r²SCAN+rVV10 run on Cs4 Se3 Zn1 (001) surface in #2 finished: surface energy = 0.2 J/m²
r²SCAN run on YHfRe4 in P63mc, (11-22) surface finished: surface energy = 2.8 J/m²
r²SCAN run on AlHfF7 in Pnma, (011) surface finished: surface energy = 0.8 J/m²
r²SCAN run on Al7 Cu24 Sn1 (121) surface in #44 finished: surface energy = 1.5 J/m²
r²SCAN run on Sc2Ir3Ga in Cmmm, (151) surface finished: surface energy = 2.0 J/m²
r²SCAN+rVV10 run on In1 O8 Te2 V1 (100) surface in #14 finished: surface energy = 0.3 J/m²
r²SCAN run on Ge1 Li20 O40 Si8 Sr10 (001) surface in #1 finished: surface energy = 0.9 J/m²
r²SCAN+rVV10 run on Cd1 F6 O6 Rb4 W2 (0001) surface in #166 finished: surface energy = 0.2 J/m²